First-principles data

HSE06+D3 gives (SOF3)(BF4) (R3, rhombohedral) a theoretical direct gap E_g^dir of 7.55 eV, a crystallographic density D_x of 1.68 g/cc and a formation energy ΔE_cp relative to the most competing phases of 98 meV atom⁻¹.